First-principles data

Q: What does DFT (PBEsol) give for a neutral C interstitial in Ti8GaC4 (I4/m) (26-atom cell, from the pure elements)?
A: The formation energy is -0.39 eV.

Task: estimate the SevenNet-0 (machine-learned potential) result for LaBiO2Te (P21/m).
Answer: formation energy -1.98 eV per atom

Task: estimate the DFT (PBEsol) result for V<sub>Ca</sub><sup>0</sup> in CaLaPdCu (F-43m) (32-atom cell).
Answer: density of states within about 0.4 eV of the Fermi level 0.650 states/eV per atom

Q: What does DFT (PBEsol) give for B2 TiCo (Pm-3m)?
A: The density of states within about 0.4 eV of the Fermi level is 1.162 states/eV per atom, the spin polarisation near the Fermi level is 10.09 % and the largest spin moment on one atom is 0.769 μB.

Task: estimate the PET-OMat-S (machine-learned potential) result for La<sub>2</sub>RuIr<sub>3</sub>(10-10) surface (P6<sub>3</sub>/mmc) (4.7 Å film).
Answer: surface energy 1.31 J/m²

Task: estimate the HSE06 hybrid DFT result for BeCdSe<sub>2</sub>(010) surface (Pmc2<sub>1</sub>) (13.9 Å film).
Answer: electron affinity 3.28 eV

Task: estimate the r2SCAN meta-GGA result for ScGaAl(100) surface (Pnma) (9.9 Å film).
Answer: work function 2.73 eV

Q: What does r²SCAN+D3(BJ)-ATM give for Y<sub>Pt</sub><sup>0</sup> (5-fold site) in Y<sub>2</sub>TiPt<sub>3</sub>Al<sub>4</sub> (P-4m2) (30-atom cell, from the pure elements)?
A: The formation energy is 4.83 eV.

Task: estimate the DFT (PBEsol) result for Cl<sub>Se</sub> in famatinite-type Cu<sub>3</sub>AsSe<sub>4</sub> (1 in 16).
Answer: substitution energy -0.63 eV

Q: What does WC give for Zr<sub>6</sub>Ru<sub>5</sub>Pd(001) surface (Immm) (6.9 Å film)?
A: The work function is 3.83 eV.

Q: What does r2SCAN meta-GGA give for V<sub>Nb</sub><sup>0</sup> in NbFeB<sub>4</sub> (P6/mmm) (24-atom cell, from the pure elements)?
A: The formation energy is 3.34 eV.

Task: estimate the DFT (PBEsol) result for Cs<sub>2</sub>FeH<sub>4</sub> (I4/mmm).
Answer: largest spin moment on one atom 1.944 μB

Q: What does HSE06 hybrid DFT give for USbSe(100) surface (P4/nmm) (6.1 Å film)?
A: The density of states within about 0.2 eV of the Fermi level is 0.213 states/eV per atom and the spin polarisation near the Fermi level is 24.90 %.

Task: estimate the DFT-LDA result for Pd<sub>5</sub>HgP (P4/mmm).
Answer: density of states within about 0.4 eV of the Fermi level 0.415 states/eV per atom

Q: What does DFT (PBEsol) give for Pd<sub>5</sub>Ag<sub>7</sub> (C2/m)?
A: The density of states within about 0.4 eV of the Fermi level is 0.478 states/eV per atom.

Task: estimate the BEEF-vdW result for AuSb (Pnma).
Answer: density of states within about 0.4 eV of the Fermi level 0.373 states/eV per atom

Task: estimate the HISS+SOC result for a (010)-oriented film of Li<sub>2</sub>PbO<sub>3</sub> (about 14 Å thick).
Answer: electron affinity 3.70 eV

Task: estimate the HSE06 hybrid DFT result for TlNiO<sub>3</sub>(001) surface (Pnma) (5.2 Å film).
Answer: ionization energy 7.08 eV

Task: estimate the r2SCAN meta-GGA result for Ni<sub>Co</sub><sup>0</sup> (next to 11 Co and 1 Ni) in Co<sub>8</sub>Ni (I4/mmm) (27-atom cell, Co-rich).
Answer: formation energy 0.30 eV

Q: What does RS-DDH give for a neutral Br-on-Cl antisite in Cs3ClBr2 (P-3m1) (24-atom cell)?
A: The calculated widest gap near the Fermi level is 7.410 eV and the calculated gap between filled and empty levels is 7.410 eV.

Task: estimate the DFT (PBEsol) result for CaAuAs(11-20) surface (P6<sub>3</sub>mc) (4.4 Å film).
Answer: electron affinity 3.64 eV

Task: estimate the vdW-DF-C09 result for Ti6MoCo5 (Cmmm) (remark: doubtful: it includes the strain energy of another functional's geometry).
Answer: formation energy -0.41 eV per atom

Q: What does OFR2 give for Nb<sub>Au</sub><sup>0</sup> in NbAu<sub>2</sub> (I4/mmm) (27-atom cell)?
A: The density of states within about 0.4 eV of the Fermi level is 0.681 states/eV per atom.

Task: estimate the SOGGA result for In substituting for Mn (6-fold site) in Mn2HfSnO6 (R3) (1 in 8) (remark: doubtful: it includes the strain energy of another functional's geometry).
Answer: substitution energy 1.19 eV

Q: What does v2-sregTM give for La substituting for Y (3-fold site) in Y5Ir2Sb (I4/mcm) (10% La)?
A: The density of states within about 0.4 eV of the Fermi level is 0.881 states/eV per atom.

Q: What does DFT-LDA give for SrAgBi(110) surface (F-43m) (12.5 Å film) (remark: doubtful: the gap is so narrow that the bands may be crossed or inverted)?
A: The calculated band gap is 0.10 eV.

Task: estimate the HSE06 hybrid DFT result for ScPdCu(100) surface (Cmcm) (8.5 Å film).
Answer: density of states within about 0.2 eV of the Fermi level 0.510 states/eV per atom

Task: estimate the r2SCAN meta-GGA result for Pb<sub>Ta</sub> in TaW (P4/nmm) (1 in 16).
Answer: density of states within about 0.4 eV of the Fermi level 0.669 states/eV per atom

Q: What does HSE06 hybrid DFT give for Gd<sub>Ca</sub> in cubic CaSiO<sub>3</sub> perovskite (1 in 8) (remark: doubtful)?
A: The net spin moment of the cell is 7.25 μB and the largest spin moment on one atom is 6.897 μB.

Task: estimate the r2SCAN meta-GGA result for a neutral Zn vacancy (site 2 of 2) in HgZn2S3 (R3) (24-atom cell).
Answer: mean outward shift of the defect site's first shell of neighbours -0.066 Å and largest shift of a host atom 0.214 Å

Task: estimate the r2SCAN meta-GGA result for the (100) surface of CsLiCdTe2 (I-4m2) (6.9 Å film).
Answer: ionization energy 4.43 eV

Task: estimate the HSE03 result for ZrTiVSe<sub>6</sub> (Cm).
Answer: magnetic moment 0.17 μB per atom